Simulation summary

Within rev-vdW-DF2, zabuyelite (Li2CO3) (C2/c) is found to have an E_f of -2.01 eV atom⁻¹. Measurements on it find a formation enthalpy of -1215.9 kJ/mol, or -2.1003 eV/atom (298 K). Within our DFT code (PBEsol), CdTe: CdTe with 1 As and 3 Se added, and 3 Te removed, in charge state +1, structure 83945c is found to have a total energy change from the initial state of 0.16 eV. Within r²SCAN, GdRuP (P4/nmm) is found to have an E_f of -1.09 eV atom⁻¹. ThRuZn (Pnma, orthorhombic) was studied in PBEsol, where its E_f equals -0.43 eV atom⁻¹. BiMn2O6 (P-31m) was studied in r2SCAN+U, where its atomic volume equals 11.1 A^3/atom. PbHfF8 (Amm2, orthorhombic) was studied in HSE06, where its calculated band-gap energy equals 3.66 eV. a Σ3(112) V boundary containing S solute was studied in VASP (PBEsol), where its γGB equals -0.172 J/m², its mean solute segregation energy equals -0.439 eV per solute, its energy of segregation of the least tightly bound solute equals -0.439 eV and its excess free volume per unit boundary area equals 0.421 Å. Ni7Cd2B7 (Pmmn, orthorhombic) was studied in r²SCAN, where its E_f equals -0.20 eV atom⁻¹. Within RPBE, ScNiSn(2 1 0) (Pnma, orthorhombic) is found to have a DFT (RPBE) adsorption energy for H* of -0.82 eV, an energy of adsorption of CH3 (GGA-RPBE) of 0.19 eV and a ΔE_H* − ΔE_CH3* from RPBE of -1.02 eV. ZrRu3C (Pm-3m, cubic) was studied in r²SCAN, where its magnetization M equals 0.00 μB per atom. MgZnS2 (I-42d) was studied in r²SCAN, where its shear modulus equals 27 GPa and its modulus of elasticity equals 71 GPa. LiMo4B4 (P-4m2, tetragonal) was studied in r2SCAN+rVV10, where its calculated band-gap energy equals 0.00 eV.